Simulation summary

According to GGA-PBEsol, Ca3N [P63/mcm] (wavelength: 1064, thickness: 10) has a contrast of the reflectance between polarisations at 1064 nm of 9 points.

At the r2SCAN0 level, magnetoplumbite-type Al₁₂CaO₁₉ shows a volume of 9 Å³/atom.